First-principles data

cubic barium zirconate (110) (space group No. 221), cubic perovskite structure, 17.8 Å slab, relaxed in the 1×1 cell, a cut that shares one atomic plane's atoms between the two sides, with O outermost on both sides, for the Ba atom 0.94 Å below the outermost atom by r2SCAN => outward displacement from the bulk site 0.09 Å, lateral displacement from the bulk site 0.03 Å, Bader charge 1.58 e, shortest Ba-O distance 2.611 Å
cubic iridium (space group No. 225), [001]-oriented step edge on the (110) face, unreconstructed, one layer high, from the vicinal (210) surface with terraces 4.1 Å wide, for the Ir atom with 6 neighbours within 3.25 Å by PBEsol => outward displacement from the bulk site (normal to the vicinal surface) -0.18 Å, mean change in its bond lengths from the bulk -3.1 %, centre of its occupied d states (relative to the Fermi level) -2.68 eV
cubic tungsten (space group No. 229), kink in the [001]-oriented step on the (110) surface, unreconstructed, from the vicinal (14 7 -1) surface with kinks 11.0 Å apart and terraces 6.7 Å wide, mean over the W atoms with 11 neighbours within 3.28 Å by PBEsol => outward displacement from the bulk site (normal to the vicinal surface) -0.02 Å, mean change in its bond lengths from the bulk -0.2 %, centre of its occupied d states (relative to the Fermi level) -2.41 eV
cubic nickel (space group No. 225), A-type step on the (111) surface, unreconstructed, one layer high, from the vicinal (223) surface with terraces 9.9 Å wide, mean over the Ni atoms with 9 neighbours within 2.94 Å by PBEsol => outward displacement from the bulk site (normal to the vicinal surface) -0.03 Å, mean change in its bond lengths from the bulk -0.6 %, centre of its occupied d states (relative to the Fermi level) -1.82 eV, atomic magnetic moment 0.68 μB